Simulation summary

Within hybrid DFT (HSE06), wurtz-stannite AgCd2GaS4 is found to have a theoretical largest gap near E_F of 2.220 eV and a theoretical E_LUMO − E_HOMO of 2.220 eV. Experimentally, it has an optical gap of 2.15 eV (orthorhombic, 300 K).
VNbO4 (Cm, no. 8) was studied in DFT (PBEsol), where its spin polarization ratio near the Fermi energy equals 58.20 % and its largest local magnetic moment (spin contribution) equals 1.280 μB.
the (010) Sr6SeTe5 surface (C2/m, no. 12) (film 6.9 angstroms in thickness) was studied in hybrid DFT (HSE06), where its theoretical bandgap equals 1.72 eV.
S at the P position (S_P) (site 1 of 4) in ordered GaP0.5As0.5 (Pm, no. 6) (1/8 substitution) was studied in PET-OMat-S (machine-learned potential), where its substitution energy E_sub equals 0.00 eV.
A neutral Si vacancy (6-fold site) in HfIr6Si4 (P-6m2) (33-atom cell) was studied in DFT (PBEsol), where its near-Fermi-level density of states (DOS, window half-width ≈ 0.4 eV) equals 0.388 states/eV per atom.
Within DFT (r2SCAN), a neutral P vacancy in BaZn2GaP (I4mm) (25-atom cell) is found to have a near-Fermi-level density of states (DOS, window half-width ≈ 0.4 eV) of 0.253 states/eV per atom.
Re at the Si position (Re_Si) in Co2HfSi2 (I4/mmm, no. 139) (1/10 substitution) was studied in DFT-LDA, where its near-Fermi-level density of states (DOS, window half-width ≈ 0.4 eV) equals 0.653 states/eV per atom.
Within PBE0-1/3, Sn3Ge4Se2Te5 (Cm, no. 8) (remark: doubtful) is found to have a theoretical largest gap near E_F of 0.976 eV and a theoretical E_LUMO − E_HOMO of 0.976 eV.
γ-pentaniobium trisilicide was studied in r2SCAN-L, where its near-Fermi-level density of states (DOS, window half-width ≈ 0.4 eV) equals 0.706 states/eV per atom.
Within PET-MAD-S 1.6 (machine-learned potential), Zr3TiTe8 (R-3m) (remark: doubtful: it includes the strain energy of another functional's geometry) is found to have a formation energy from the elements of -1.00 eV atom⁻¹.
Within DFT (PBEsol), the (110) surface of MgSc2Zn (Fm-3m) (7.3 Å film) is found to have a near-Fermi-level density of states (DOS, window half-width ≈ 0.2 eV) of 1.325 states/eV per atom.
Within MS-PBEl, Rb2PdSSe (Cmc21, no. 36) (remark: doubtful: it includes the strain energy of another functional's geometry) is found to have a formation energy from the elements of -0.88 eV atom⁻¹.
Cr at the Pb position (Cr_Pb) (6-fold site) in red lead (Pb3O4) (1/12 substitution) was studied in DFT-LDA, where its total spin magnetic moment of the cell equals 2 μB and its largest local magnetic moment (spin contribution) equals 1.877 μB.
Neutral antisite Te on the S sublattice (Te_S) (next to 1 Sn and 2 Te) in a sheet of SnTeS4 (36-atom supercell) was studied in DFT (r2SCAN), where its vertical height h between the lowest and highest atoms equals 3.537 angstrom, its avg. 1NN radial relaxation around the defect (+ outward, − inward) equals 0.007 angstrom and its maximum host-atom displacement equals 0.099 angstrom.
the (100) YCuBi2 surface (P4/nmm, no. 129) (film 4.5 angstroms in thickness) was studied in N12 (remark: doubtful), where its near-Fermi-level density of states (DOS, window half-width ≈ 0.2 eV) equals 0.219 states/eV per atom.
Within DFT (r2SCAN), Au at the Zn position (Au_Zn) in stannite Cu2ZnSiTe4 (I-42m, no. 121) (1/4 substitution) is found to have a substitution energy E_sub of 0.97 eV.